Simulation summary

Task: estimate the r2SCAN molecular dynamics result for the recoil ejection of O from the surface of fluorinated C-type In₂O₃(111) with 3.4 bridging F per nm² (one run with a 7.463 eV kick on the O atom 0.63 Å under the highest atom, 3-fold O-In bonded to the surface, 50° from the outward normal at a random open azimuth, 1.78 nm² surface cell at 0 K).
Answer: strongest attractive force pulling the oxygen atom back towards the surface 2.23 eV/Å, height gained by the oxygen atom at the force maximum 1.46 Å, angle between the flight direction and the surface normal as the O comes clear 61 degrees, lateral kinetic energy of the O atom as it clears the surface 0.41 eV, slab kinetic energy as the O atom clears the surface 0.71 eV and max. displacement in the slab as the O gets clear 0.49 Å